First-principles data

compound; space group; case; functional; remark; result
InAlTe3; Cc; (010) surface, 6.4 Å film; r²SCAN+D3(BJ)-ATM; -; ionization potential 5.51 eV
Fe2CoPt3; P2/m; -; HSE06; doubtful: it includes the strain energy of another functional's geometry; formation energy -0.53 eV/atom
Zr4S7Se; Cm; sheet, 2 layers; TASK; -; electron affinity 4.96 eV
tetragonal SnSi2Ge3; P-4m2; neutral Si vacancy (V_Si) (site 1 of 2), 24-atom cell, μi = μi(pure element); rMS-RPBEl; doubtful: it includes the strain energy of another functional's geometry; formation energy 2.71 eV
AuBe5-type Pt5U; -; -; PBEsol; -; formation energy -0.51 eV/atom
rhombohedral CoFe2Mn2; R-3m; -; PBEsol; -; "density of states within about 0.2 eV of the Fermi level 1.491 states/eV per atom; shear modulus (Hill average) 168.9 GPa; Young's modulus (Hill average) 428.3 GPa; elastic constant C11 583.2 GPa; elastic constant C12 196.1 GPa; elastic constant C13 146.7 GPa"
hexagonal Zn2Sr2Sb2O; P63/mmc; neutral O vacancy (V_O), 42-atom supercell; HISS; -; "calculated widest gap near the Fermi level 1.395 eV; calculated gap between filled and empty levels 1.395 eV"
MgSnZn2O4; Cm; (010) surface, 8.4 Å film; HSE12; doubtful: the cells may differ in a second way, such as a distortion that only some of them made, so their differences needn't come from the stated change; calculated smallest direct gap 2.208 eV